Simulation summary

With r2SCAN+rVV10, we obtain for trisilylamine adsorbed on GaN(0001), with OH on three in four of the top Ga atoms and H2O on the rest (coverage 0.95 per nm², intact) (remark: the slab has an unscreened polarization field; the surface is metastable, as it has a lower form) a shortest nonbonded Si···O distance between adsorbate Si and surface O of 3.19 angstrom.